Task: estimate the r²SCAN+rVV10 result for the band of the symmetric C-H stretch of CH3 bonded to O (one mode per cell) at the reacting site after the step O-H* + Hf(MeCp)2Me(OMe) → O-Hf(MeCp)Me(OMe)* + MeCpH on OH-terminated α-cristobalite SiO₂(101) with 4.9 single Si-OH groups per nm² (1.6 nm² cell) (remark: such values missed their lab check in r2SCAN+rVV10; the product may have lower forms).
Answer: harmonic wavenumber 2986 cm^-1, anharmonic wavenumber ν̃_anh (Morse approximation) 2855 cm^-1 and harmonic freq. (deuterated, H → D) 2137 cm^-1